DFT results

Calculations on a substitutional cobalt impurity at the titanium site in antiferrodistortive strontium titanate (charge -2, spin 3/2, about Ci symmetry, nucleus: Ti with 6 O at 1.81 to 2.05 Å, 3.86 Å from the atom with the most spin, mean of 4 alike) with PBEsol on HSE06 geometries (remark: hardly checked against measurements for such a metal; some of the distortion may be the host's own) yield an isotropic ⁴⁷Ti hyperfine coupling a of -1.91 MHz and an axial ⁴⁷Ti hyperfine coupling b (A∥ = a + 2b) of -0.30 MHz.
With r2SCAN ΔSCF on r2SCAN+rVV10 geometries, we obtain for a surface Ta atom (bonded to 5 N, and to N of the adsorbate; 0.5 Å below the adsorbate-free surface's top heavy atom) beside intact adsorbed N2 on clean (100) facet of the cubic polymorph of TaN (distorted structure) (coverage 0.65 × 10¹⁴ cm⁻²) (remark: its lab check passed, but had no case like this; the thin slab distorts; the surface is metastable, as it has a lower form; the slab is probably too thin, so it may be 0.4 eV off; its calibration, in a metal, may not carry over) a core-level Ta 4f7/2 binding energy (from the Fermi level, calibrated to one measured line) of 23.81 eV.
With PBEsol on HSE06 geometries, we obtain for a defect pair of a substitutional boron impurity at the magnesium site and a substitutional boron impurity at the magnesium site in magnesium oxide (MgO) (space group Fm3̄m) (charge -1, spin 1/2, about C2v symmetry, nucleus: Mg with 6 O at 2.03 to 2.18 Å, 2.67 Å from the atom with the most spin, mean of 4 alike) a quadrupole coupling eQVzz/h of ²⁵Mg of 5.40 MHz and a net spin on the atom (in its Voronoi cell) of 0.004 electrons.
Calculations on a Ti adatom on Ag(111) (unreacted with the surface) with DFT (PBEsol) (remark: the same calculation in r2SCAN+rVV10 missed its lab check) yield a binding energy against the free atom (positive if bound) of 3.09 eV.